crystal; symmetry; system; theory; lattice thermal conductivity along the a axis within a single 100 nm grain [W/(m·K)]; grain-interior phonon thermal conductivity parallel to b at 100 nm grain size [W/(m·K)]; phonon thermal conductivity in the c direction inside one 100 nm grain [W/(m·K)]
AgCuCdSiS4; I-4; at 300 K; DFT (r2SCAN); 1.1; 1.1; 0.77